Computed values

compound & symmetry & system & method & remark & result \\
\hline
monoclinic Ca$_{2}$Ge$_{2}$P$_{2}$PdRh$_{3}$ & C2, monoclinic & - & PBEsol & - & electronic density of states near the Fermi level (within about 0.4 eV) 0.534 states/eV per atom; ΔH$_{mix}$ relative to CaRh$_{2}$GeP (I4mm) and CaPd$_{2}$GeP (I4mm) 17.07 meV per atom \\
tetragonal CoIrTa$_{4}$ & P4/mcc, tetragonal & - & HSE06 & - & electronic density of states near the Fermi level (within about 0.4 eV) 0.651 states/eV per atom \\
orthorhombic BiNbTi$_{6}$ & Amm2, orthorhombic & substitutional Pb impurity at the Bi site (Pb$_{\mathrm{Bi}}$), 1 in 4 & r²SCAN & - & electronic density of states near the Fermi level (within about 0.4 eV) 1.129 states/eV per atom \\
tetragonal AgAu$_{3}$ & I4/mmm, tetragonal & substitutional In impurity at the Au site (In$_{\mathrm{Au}}$) (site 1 of 2), 1 in 24 & r2SCAN+rVV10+SOC & - & electronic density of states near the Fermi level (within about 0.4 eV) 0.284 states/eV per atom \\
triclinic ordered Sn$_{0.0625}$Ge$_{0.6875}$Si$_{0.25}$ & P1, triclinic & - & r2SCAN-L & - & electronic density of states near the Fermi level (within about 0.4 eV) 0.047 states/eV per atom \\
GaNTi$_{2}$ MAX phase & - & substitutional Mo impurity at the Ti site (Mo$_{\mathrm{Ti}}$), 1 in 16 & rev-vdW-DF2 & - & electronic density of states near the Fermi level (within about 0.4 eV) 0.450 states/eV per atom \\
CaMg3La2Pt4 & C222 & - & PBEsol & - & electronic density of states near the Fermi level (within about 0.4 eV) 0.521 states/eV per atom; Voigt–Reuss–Hill shear modulus 18.13 GPa; E$_{VRH}$ 50.77 GPa; largest normal-mode wavenumber at the simulation cell's Brillouin-zone center 342.9 cm⁻¹; ΔH$_{mix}$ relative to Mg$_{2}$LaPt$_{2}$ (I4/mmm) and Ca$_{2}$LaPt$_{2}$ (I4/mmm) 7.039 meV per atom; Poisson's ratio (Voigt–Reuss–Hill average) 0.400 \\
RuIrCu2Al8 & P422 & Ag substituting for Cu (next to 8 Al and 2 Ru), 1 in 8 & PBEsol & - & electronic density of states near the Fermi level (within about 0.4 eV) 0.451 states/eV per atom \\
LaZnAl2Si & I4mm & neutral La-on-Al antisite, 25-atom cell & WC & - & electronic density of states near the Fermi level (within about 0.4 eV) 0.475 states/eV per atom \\
MoPd9Ag2 & P4/mmm & Cd substituting for Ag, 1 in 4 & PBEsol & - & electronic density of states near the Fermi level (within about 0.4 eV) 0.969 states/eV per atom \\
hexagonal IrSnZr & P$\bar{6}$2c, hexagonal & substitutional Au impurity at the Ir site (Au$_{\mathrm{Ir}}$) (10-fold site), 1 in 12 & HSE03 & - & electronic density of states near the Fermi level (within about 0.4 eV) 0.267 states/eV per atom \\
Mg6YAg4 & P-6m2 & - & r2SCAN+rVV10 & - & electronic density of states near the Fermi level (within about 0.4 eV) 0.404 states/eV per atom \\
rhombohedral CeC$_{3}$O$_{6}$H$_{3}$ & R3m, rhombohedral & neutral C vacancy (V$_{\mathrm{C}}$), 26-atom cell & r²SCAN & - & electronic density of states near the Fermi level (within about 0.4 eV) 0.011 states/eV per atom; net spin magnetisation per cell 0.000 μB; maximum local spin moment 0.000 μB \\
Y2Pt3ZnGa4 & P-4m2 & neutral Y vacancy, 30-atom cell & BEEF-vdW & - & electronic density of states near the Fermi level (within about 0.4 eV) 0.517 states/eV per atom \\
tetragonal Ge$_{2}$LaRu$_{2}$Sr & P4mm, tetragonal & substitutional Zn impurity at the Ge site (Zn$_{\mathrm{Ge}}$) (site 1 of 2), 1 in 8 & HSE06 & - & electronic density of states near the Fermi level (within about 0.4 eV) 0.466 states/eV per atom \\
NiAs-type SeTi & - & - & HSE12s & - & electronic density of states near the Fermi level (within about 0.4 eV) 0.422 states/eV per atom \\
cubic Al$_{3}$Pu & - & neutral antisite Pu on the Al sublattice (Pu$_{\mathrm{Al}}$), 32-atom cell & LDA+SOC & not the ground state & electronic density of states near the Fermi level (within about 0.4 eV) 1.501 states/eV per atom; net spin magnetisation per cell 37.75 μB; maximum local spin moment 4.237 μB; maximum magnitude of the site-projected orbital moment 2.388 μB \\
tetragonal GaPdRhTi & I$\bar{4}$m2, tetragonal & - & HSE06 & doubtful: the average over energy may be far from the value at the Fermi level itself, and can even change the other way & electronic density of states near the Fermi level (within about 0.4 eV) 0.206 states/eV per atom \\
trigonal Pd$_{2}$Si & P31m, trigonal & substitutional Re impurity at the Si site (Re$_{\mathrm{Si}}$) (site 2 of 2), 1 in 9 & r²SCAN & - & electronic density of states near the Fermi level (within about 0.4 eV) 0.311 states/eV per atom \\
NbTi2Si2C5 & P3m1 & Sb substituting for Si (site 1 of 2), 1 in 8 & HSE06 & - & electronic density of states near the Fermi level (within about 0.4 eV) 0.280 states/eV per atom \\
tetragonal B$_{2}$HfNi$_{2}$ & I4/mmm, tetragonal & substitutional Zr impurity at the Hf site (Zr$_{\mathrm{Hf}}$), 1 in 5 & HSE12s & - & electronic density of states near the Fermi level (within about 0.4 eV) 0.361 states/eV per atom \\
PdGa4Al & I4/mcm & In substituting for Pd, 1 in 4 & PBEsol & doubtful & electronic density of states near the Fermi level (within about 0.4 eV) 0.294 states/eV per atom \\
trigonal Fe$_{2}$Si & P$\bar{3}$m1, trigonal & substitutional Os impurity at the Fe site (Os$_{\mathrm{Fe}}$) (next to 8 Fe), 1 in 24 & LDA & - & electronic density of states near the Fermi level (within about 0.4 eV) 0.998 states/eV per atom; DOS spin polarization near E$_{F}$ -6.75 %; net spin magnetisation per cell 22.77 μB; maximum local spin moment 2.512 μB \\
rhombohedral ordered Hf$_{0.6}$Zr$_{0.2}$Ti$_{0.2}$N & R3m, rhombohedral & substitutional Se impurity at the N site (Se$_{\mathrm{N}}$) (site 2 of 5), 1 in 20 & PBEsol & - & electronic density of states near the Fermi level (within about 0.4 eV) 0.333 states/eV per atom \\
tetragonal Ir$_{3}$Zn & I4/mmm, tetragonal & - & PBEsol & - & electronic density of states near the Fermi level (within about 0.4 eV) 0.619 states/eV per atom \\
orthorhombic ordered NbAs$_{0.375}$P$_{0.625}$ & Cmm2, orthorhombic & - & r2SCAN+D3(BJ) & - & electronic density of states near the Fermi level (within about 0.4 eV) 0.237 states/eV per atom \\
monoclinic C$_{5}$Nb$_{2}$Ti$_{3}$ & C2/m, monoclinic & neutral antisite Nb on the Ti sublattice (Nb$_{\mathrm{Ti}}$) (site 1 of 2), 30-atom cell & r2SCAN+SOC & - & electronic density of states near the Fermi level (within about 0.4 eV) 0.288 states/eV per atom \\
orthorhombic ordered Zr$_{2.5}$Ti$_{1.5}$PdAu & Imm2, orthorhombic & - & r²SCAN & - & electronic density of states near the Fermi level (within about 0.4 eV) 0.681 states/eV per atom; Voigt–Reuss–Hill shear modulus 38.45 GPa; E$_{VRH}$ 105.1 GPa; ΔH$_{mix}$ relative to Zr$_{4}$PdAu (P4/mmm) and Ti$_{4}$PdAu (P4/mmm) 36.43 meV per atom; Poisson's ratio (Voigt–Reuss–Hill average) 0.367; polycrystalline P-wave velocity 4.583 km/s \\
orthorhombic BaGa$_{2}$Ge$_{2}$ & Cmcm, orthorhombic & neutral Ga vacancy (V$_{\mathrm{Ga}}$), 30-atom cell & HSE06 & - & electronic density of states near the Fermi level (within about 0.4 eV) 0.208 states/eV per atom \\
orthorhombic Cu$_{5}$Pd$_{5}$Y$_{2}$ & Pmmm, orthorhombic & - & HSE06 & - & electronic density of states near the Fermi level (within about 0.4 eV) 0.255 states/eV per atom \\
monoclinic As$_{6}$Sc$_{5}$Ti & C2/m, monoclinic & neutral As vacancy (V$_{\mathrm{As}}$) (site 1 of 2), 36-atom cell & HSE06 & - & electronic density of states near the Fermi level (within about 0.4 eV) 0.272 states/eV per atom \\
hexagonal Mo$_{3}$S$_{6}$Se$_{2}$Ta & P$\bar{6}$m2, hexagonal & neutral Se vacancy (V$_{\mathrm{Se}}$), 48-atom cell & HSE06+D3(BJ) & - & electronic density of states near the Fermi level (within about 0.4 eV) 0.142 states/eV per atom \\